First-principles data

* Sr2TaN3 [Cmc21]: r²SCAN effective LO phonon energy ħω_LO 55 meV
* Cu₂InAlSe₂S₂ [P1], holes: r2SCAN+SOC (remark: The undoped crystal's own electrons and holes change the coefficient by 10 μV/K or more up to 10¹⁸ per cm³ at 900 K, and the second set's often at heavier doping and lower temperature too. Those values hang on the gap, and on giving electrons and holes the same relaxation time. r2SCAN usually makes a gap too narrow. HSE06 gives these bands a gap of 1.71 eV) 900 K Seebeck coefficient when doped to 1e+18 carriers per cubic centimeter 422 μV K⁻¹, 900 K Seebeck coefficient when doped to 1e+19 carriers per cubic centimeter 567 μV K⁻¹, 900 K Seebeck coefficient when doped to 1e+20 carriers per cubic centimeter 376 μV K⁻¹, 900 K Seebeck coefficient when doped to 1e+21 carriers per cubic centimeter 195 μV K⁻¹
* BiCrSnO6 [P42nm], at 300 K: r2SCAN+U lattice thermal conductivity (kL) 20 W/m-K, lattice thermal conductivity κl in the absence of isotopic disorder 21 W/m-K, κ_lat (grain size 100 nm) 9.8 W/m-K, lattice contribution to the thermal diffusivity 7.8 mm²/s, volumetric heat capacity at constant volume 2.62 MJ/(m³ K), heat-capacity-weighted anharmonic linewidth-to-frequency ratio in percent 0.84
* Sc(NH₃)Cl₃ [P-1]: r2SCAN and r2SCAN+rVV10 high-frequency dielectric constant 2.97, ionic contribution to the dielectric constant 2.74, real part of the refractive index 1.72, birefringence magnitude 0.096, normal-incidence reflectance below the band gap 0.071, electronic polarizability 12.5 Å³ per formula unit